CSe₂ [C2/c, monoclinic] / DD-r2SCANH / computed VBM–CBM gap 3.50 eV